{"formula": "Zr3CN2", "sg": "Immm, no. 71", "case": "(010) face, 6.9 Å thick film", "xc": "DFT (PBEsol)", "theoretical band gap [eV]": 0.0}
{"formula": "Sc2GaN3", "sg": "Immm", "xc": "DFT (PBE)", "a-axis lattice constant [Å]": 3.143, "b lattice parameter [Å]": 4.515, "cell length c [Å]": 9.324}
{"formula": "Ti5Al2C3", "sg": "R-3m, no. 166", "xc": "r2SCAN meta-GGA", "density of electronic states g(E) within roughly 0.4 eV on either side of the Fermi level [states/eV per atom]": 0.310}
{"formula": "fluorite-type CoSi2", "sg": "Fm-3m", "case": "(111) surface, 18.4 Å film", "xc": "WC", "remark": "doubtful: it includes the strain energy of another functional's geometry", "γ_surf [J/m2]": 1.7}
{"formula": "rhombohedral boron nitride", "case": "two-dimensional (2D) nanosheet, 2 ML", "xc": "rev-vdW-DF2", "cleavage energy [J/m2]": 0.4}
{"formula": "TaVH", "sg": "Cm, no. 8", "xc": "MACE-MPA-0 (machine-learned potential)", "polycrystalline shear modulus in the Voigt-Reuss-Hill approximation [GPa]": 55.05, "aggregate Young's modulus Y (VRH) [GPa]": 150.3}
{"formula": "tetragonal titanium hydride", "xc": "r2SCAN meta-GGA", "density of electronic states g(E) within roughly 0.2 eV on either side of the Fermi level [states/eV per atom]": 0.354}
{"formula": "WIrO4", "sg": "Cmmm, no. 65", "case": "(010) face, 13.5 Å thick film", "xc": "DFT (PBE)", "⟨dNN⟩ [Å]": 1.975, "slab thickness between the outermost nuclei [Å]": 12.64, "minimum atomic pair distance r_min [Å]": 1.921}
{"formula": "Nb2Cr2CN", "sg": "P21/m, no. 11", "case": "(010) face, 9.1 Å thick film", "xc": "DFT (PBEsol)", "remark": "doubtful: a missing or small moment may come from starting with too little spin, or none", "density of electronic states g(E) within roughly 0.2 eV on either side of the Fermi level [states/eV per atom]": 0.689}
{"formula": "NbMo2Al", "sg": "Ama2, no. 40", "case": "substitutional titanium on the niobium site (Ti_Nb), x_Ti = 12.5%", "xc": "DFT (PBEsol)", "a-axis lattice constant [Å]": 5.002, "b lattice parameter [Å]": 7.033, "cell length c [Å]": 7.054, "average of the 14 shortest interatomic distances from the doping site [Å]": 2.893, "relative variation of the volume per atom [%]": -0.419}
{"formula": "CuCrF4", "sg": "Cmmm, no. 65", "case": "(100) face, 13.5 Å thick film", "xc": "DFT (PBE)", "remark": "doubtful", "spin polarization P close to the Fermi level [%]": 60.64}
{"formula": "GeSi5N8", "sg": "Pm, no. 6", "case": "neutral silicon vacancy (V_Si) (site 5 of 5), periodic cell with 28 atoms", "xc": "r2SCAN meta-GGA", "net spin magnetic moment per cell [μB]": 4, "highest spin moment of any atom [μB]": 0.742}
{"formula": "CoSO", "sg": "P3m1, no. 156", "case": "two-dimensional (2D) nanosheet, 2 ML", "xc": "PBE+D3(BJ)", "cleavage energy [J/m2]": 0.7}
{"formula": "KBr", "sg": "Pm-3m", "case": "Te substituting for Br, 1 in 16", "xc": "r2SCAN meta-GGA", "ΔE_sub [eV]": 3.4}
{"formula": "Ba2SrTi3O9", "sg": "Amm2, no. 38", "xc": "AM05", "remark": "doubtful: it includes the strain energy of another functional's geometry", "heat of formation [eV atom⁻¹]": -3.1}
{"formula": "MgHf2O5", "sg": "Cmcm, no. 63", "xc": "DFT (PBE)", "heat of formation [eV atom⁻¹]": -3.4}